First-principles data

Compound & Space group & Theory & Result \\
\hline
naldrettite (Pd2Sb) & - & r2SCAN meta-GGA & plasma frequency ωp 3.14 eV; √⟨v_F²⟩ 5.27 ×10⁵ m/s; interconnect figure of merit ρλ 27.8 ×10⁻¹⁶ Ω m²; minimum unscreened plasma frequency 2.94 eV; largest principal value of ωp 3.40 eV; electrical resistivity times electron mean free path (ρ·λ) for transport along the best axis 25.7 ×10⁻¹⁶ Ω m² \\
pyrochroite Mn(OH)2 & P-3m1 & HSE06 hybrid DFT & theoretical Eg^dir 3.58 eV \\
CuSnAs2 & Pmn21 & r2SCAN meta-GGA & resistivity–mean free path product along the worst axis 31.5 ×10⁻¹⁶ Ω m² \\
Ba2Sn3Bi4 & P-1 & r2SCAN+rVV10 & incompressibility 36 GPa \\